First-principles data

crystal, space group, case, method, volume per atom [Å3/atom]
HfNa2Cl4Br2, "I4/m, #87", -, optB88-vdW, 28
In4N2PSb, "P3m1, #156", (0001) in-plane biaxial strain of -3%, DFT-r2SCAN, 21
Cs2NaCdF6, Fm-3m, -, AM05, 18
Ti4N, Pm-3m, -, DFT-r2SCAN, 14
KCsGe2F6, "Pm, #6", -, DFT-HSE06, 22
Pb4SrBaTe6, "C2/m, #12", -, PET-OMAD-S (machine-learned potential), 35
Hg3ZnTe4, "P-43m, #215", -, DFT (LDA), 32
Pb3SnIr2, "Pn-3m, #224", -, DFT-r2SCAN, 24